Simulation summary

Li₄VI₆F [Cm, #8]
functional: r2SCAN+U+rVV10
V 3d PDOS per atom integrated over occupied states: 3.5
VBM-referenced center of mass of the occupied V 3d partial DOS: -1.62 eV
I 5p PDOS per atom integrated over occupied states: 5.5
VBM-referenced center of mass of the occupied I 5p partial DOS: -1.56 eV
F 2p PDOS per atom integrated over occupied states: 5.9
VBM-referenced center of mass of the occupied F 2p partial DOS: -5.05 eV

PuIr₂Si₂ [P4/nmm, #129]
functional: r2SCAN
Si 3p PDOS per atom integrated over occupied states: 2.6
Si 3p-band center vs. EF (occupied states): -4.24 eV